Simulation summary

O vacancy paired with Y replacing Hf at a head-to-tail 90° domain wall parallel to (011) in the ferroelectric o-phase (Pca21) of HfO₂, a twin that exchanges b and c, by the operation (a,c,b), charge +1, defect at (0, 0, 0) and (0.25, -0.25, -0.25) of the non-polar parent's cell, 3-fold O site, one defect per 74 Å² of wall / r2SCAN on r2SCAN+rVV10 geometries (remark: not checked against measurements; the periodic cell distorts the wall's potential step; uncorrected for its images' field, which can attract the wall) / size of its energy difference between the two domains: 0.001 eV
Y in place of Hf at the 180° domain wall on (010) in polar orthorhombic (Pca21) Hf0.5Zr0.5O2, with the tetragonal pattern kept and the polar layers in register, cations ordered in planes that alternate along c, charge -1, defect at (0, 0, 0) of the non-polar parent's cell, one defect per 53 Å² of wall / HSE06 on r2SCAN+rVV10 geometries (remark: not checked against measurements; uncorrected for its images' field, which can attract the wall) / size of its energy difference between the two domains: 0.000 eV
La substituting for Hf paired with an O vacancy at the 180° domain wall on (010) in polar orthorhombic (Pca2₁) HfO₂, with tetragonal displacements inverted across the wall and no slip of the polar layers, giving local Pbca order, defect associate of charge +1 occupying (0, 0, 0) and (0.25, -0.25, 0.25) in reduced coordinates of the nonpolar parent, 3-fold coordinated oxygen site, 53 Å² of wall per associate / r2SCAN on r2SCAN+rVV10 geometries (remark: not checked against measurements; the defect's form is only metastable; uncorrected for its images' field, which can attract the wall) / size of its energy difference between the two domains: 0.320 eV
Y substituting for Zr paired with an O vacancy at the 180° domain wall on (010) in polar orthorhombic (Pca2₁) ZrO₂, tetragonal mode preserved across the wall, polar layers in registry, q = +1, defect pair at (0, 0, 0) and (0.25, -0.25, 0.25) in the nonpolar parent cell, 3-fold coordinated O site, one pair per 54 Å² of wall / r2SCAN+rVV10 (remark: not checked against measurements; the defect's form is only metastable; uncorrected for its images' field, which can attract the wall) / size of its energy difference between the two domains: 0.049 eV